First-principles data

At the DFT (LDA) level, RuPtPd4Si6 (I-42m, No. 121) shows a theoretical density of 8.003 g/cm^3, an average nearest-neighbour interatomic distance of 2.428 Å, a lattice parameter a of 5.053 Å, a unit cell dimension c of 14.47 Å and an average distance from the Pd site to its 8 nearest neighbors of 2.547 Å. According to PBE+D3(BJ), HfPtSe4 (P-3m1, No. 164) has a theoretical density of 8.505 g/cm^3, an average nearest-neighbour interatomic distance of 2.593 Å, a lattice parameter a of 3.721 Å, a unit cell dimension c of 11.23 Å and an average distance from the Hf site to its 6 nearest neighbors of 2.673 Å.